Calculated properties

Crystal; Space group; Theory; Theoretical difference between the direct and fundamental band gaps (GLLB-SC) [eV]
AsBa2NZn; P2_1/m; GLLB-SC; 0.00